Calculated properties

According to OFR2, ordered W₀.₅Mo₀.₅Rh [Cmmm] has an E_f of -0.17 eV atom⁻¹. According to r²SCAN+SOC, ScAuFr₂Br₂Cl₄ [I4/mmm] has a calculated band gap of 2.36 eV.